Simulation summary

orthorhombic La4RuIr (Cmmm)
functional: hybrid DFT (HSE06)
remark: doubtful: it includes the strain energy of another functional's geometry
formation energy: -0.51 eV atom⁻¹

Ta3Sn (Pm-3n)
functional: DFT (r2SCAN)
electronic density of states near the Fermi level (within about 0.4 eV): 0.946 states/eV per atom

hexagonal Cu3Si(0001) slab (P6_3/mmc), 8.1 Å thick layer
functional: DFT (PBEsol)
E_surf: 1.30 J/m^2

Sc2Zn2O5 (P-3m1)
functional: r2SCAN+D3(BJ)-ATM
CBM effective mass: 0.48 m0

hexagonal Zr3Rh2AuAl3(10-10) slab (P-62m), 6.3 Å thick layer
functional: DFT (r2SCAN)
calculated band gap: 0.00 eV

orthorhombic Ca2GaSi(010) slab (Amm2), 8.8 Å thick layer
functional: vdW-DF-cx
remark: doubtful: it includes the strain energy of another functional's geometry
E_surf: 1.18 J/m^2

tetragonal Cs2Sr2AsSb (P4mm), Sr_Cs⁰ (14-fold site), 24-atom host supercell, chemical potentials taken from the elemental phases
functional: hybrid DFT (HSE06)
remark: doubtful: it includes the strain energy of another functional's geometry
defect formation enthalpy ΔHf: 0.92 eV

tetragonal CoPtNi3 (I4mm)
functional: MACE-MPA-0 (machine-learned potential)
bulk modulus B: 215 GPa

AlB2-type TiB2 (P6/mmm), Zn substituting for Ti, 1 in 8
functional: MS1
electronic density of states near the Fermi level (within about 0.4 eV): 0.159 states/eV per atom

trigonal Pb2GeBr6 (P-31m), atomically thin sheet, 4L
functional: hybrid DFT (HSE06)
calculated lowest direct bandgap: 3.032 eV
hole conductivity effective mass (directional harmonic mean): 1.653 m0

orthorhombic NbW2MoS8 (Imm2), Vac_S⁰ (site 3 of 4), 24-atom host supercell, chemical potentials taken from the elemental phases
functional: optB88-vdW
remark: doubtful: it includes the strain energy of another functional's geometry
defect formation enthalpy ΔHf: 3.63 eV

trigonal Rb2Sb2Al2O7(10-11) slab (P-3m1), 12.7 Å thick layer
functional: PBEsol+D3(BJ)
E_vac − E_CBM: 2.51 eV

hexagonal Zr6TiBi2 (P-62m)
functional: r2SCAN+SOC
formation energy: -0.28 eV atom⁻¹

Nb3W2Mo4 (P-3m1), (10-10) surface, 7.8 Å film
functional: hybrid DFT (HSE06)
work function Φ: 3.94 eV

BaAgAlH6 (F-43m), Ga substituting for Al, 1 in 4
functional: DFT (PBEsol)
remark: doubtful
substitution energy E_sub: 0.64 eV

rhombohedral Hf2GaC(11-20) slab (R-3m), 8.1 Å thick layer
functional: DFT (PBEsol)
E_surf: 2.59 J/m^2